DFT results

rhombohedral Pb4SSeTe2 in R3m, No. 160, (0001) in-plane biaxial strain of +2% by LDA → lattice constant a 4.440 Å, lattice constant c 41.59 Å, density 8.386 g/cm³, mean distance to the nearest neighbour 3.067 Å, shortest distance from Se to its first shell of neighbours 3.041 Å, longest distance from Se to its first shell of neighbours 3.059 Å
tetragonal ZrHfPb2O6 in P4/mmm, No. 123 by GGA-PBEsol → lattice constant a 5.834 Å, lattice constant c 4.125 Å, density 9.228 g/cm³, mean distance to the nearest neighbour 2.228 Å
MnFePtCo9 in P3m1, +2% biaxial strain in the (0001) plane by GGA-PBE → lattice constant a 5.183 Å, lattice constant c 6.158 Å, density 9.693 g/cm³, mean distance to the nearest neighbour 2.514 Å, shortest distance from Pt to its first shell of neighbours 2.558 Å, longest distance from Pt to its first shell of neighbours 2.592 Å
Hf2Zr2NbC3N2 in Imm2, -4.5% biaxial strain in the (100) plane by r²SCAN → lattice constant a 3.346 Å, lattice constant b 4.364 Å, lattice constant c 15.49 Å, density 10.22 g/cm³, mean distance to the nearest neighbour 2.182 Å, shortest distance from N to its first shell of neighbours 2.182 Å